DFT results

crystal & symmetry & system & functional & result & expt. \\
\hline
RbCrS$_{2}$ & R$\bar{3}$m, rhombohedral & - & r2SCAN+rVV10 & density 3.93 g/cm³; energy above competing phases -37 meV/atom; cohesive energy 3.92 eV/atom & - \\
NaFeCoAs2 & Pmmn & - & r2SCAN & density 5.09 g/cm³; energy above competing phases 85 meV/atom; cohesive energy 3.51 eV/atom; states at Fermi level 0.34 per eV per atom & - \\
Sr$_{2}$Cu$_{3}$Au & P6/mmm, hexagonal & - & r2SCAN & density 6.79 g/cm³; cohesive energy 3.38 eV/atom; states at Fermi level 0.342 per eV per atom & - \\
Bi2CuBr3 & C2/m & - & vdW-DF-cx & density 6.58 g/cm³; energy above competing phases 136 meV/atom & - \\
CrTi$_{3}$N$_{4}$ & Pm$\bar{3}$m, cubic & - & r2SCAN & density 5.59 g/cm³; energy above competing phases 20 meV/atom; cohesive energy 6.24 eV/atom; states at Fermi level 0.38 per eV per atom & - \\
KTO & Pm$\bar{3}$m, cubic & - & r2SCAN & density 7.01 g/cm³; energy above competing phases -86 meV/atom; cohesive energy 6.39 eV/atom & density 7.012 g/cm³ (cubic perovskite) \\
LuBS3 & R-3c & no spin & r2SCAN & density 4.49 g/cm³; cohesive energy 5.21 eV/atom & - \\
GdAl2 & Fd-3m & - & r2SCAN & density 5.72 g/cm³; energy above competing phases -120 meV/atom; cohesive energy 4.30 eV/atom; states at Fermi level 0.34 per eV per atom & density 5.689 g/cm³ (X-ray density) \\
boron phosphate & P$\bar{4}$3n, cubic & - & r2SCAN & density 2.25 g/cm³; energy above competing phases 16 meV/atom; cohesive energy 5.95 eV/atom & BPO4 (high-cristobalite type, I-4): density 2.76 g/cm³ (flotation) \\
LaMgFeH$_{5}$ & Imm2, orthorhombic & - & r2SCAN & density 4.48 g/cm³; energy above competing phases 84 meV/atom; cohesive energy 3.13 eV/atom & - \\
Cs$_{6}$FeMo$_{2}$O$_{10}$ & P$\bar{1}$, triclinic & - & r2SCAN+U & density 4.02 g/cm³; energy above competing phases 52 meV/atom & - \\
Zn$_{3}$Ni$_{3}$Co$_{2}$Se$_{8}$ & P$\bar{4}$, tetragonal & - & r2SCAN & density 5.47 g/cm³; energy above competing phases 84 meV/atom; cohesive energy 3.45 eV/atom; states at Fermi level 0.28 per eV per atom & - \\